- N at the Σ3 (112)[1$\bar{1}$0] symmetric tilt grain boundary (coherent twin) in bcc W, interstitially segregated, 1.36 solute atoms per square nanometre: LAK + Landauer transport (remark: the same calculation in r2SCAN missed its lab check on pure metals' clean boundaries; the functionals differ widely on the added resistance; may not be converged) specific resistance added to the clean boundary's 0.060 fΩ m², specific resistance 1.17 fΩ m², mean electron reflection probability 46.1 %, Landauer conductance per area 0.3942 ×10¹⁵ S/m²
- Cu at the Σ11 (113) symmetric tilt boundary about [1$\bar{1}$0] in fcc Al, substitutional at Al site, 1.08 solute atoms/nm²: PBEsol + Landauer transport (remark: the same calculation in r2SCAN missed its lab check on pure metals' clean boundaries; may not be converged) specific resistance added to the clean boundary's 0.019 fΩ m², specific resistance 0.309 fΩ m², mean electron reflection probability 31.9 %, Landauer conductance per area 1.032 ×10¹⁵ S/m²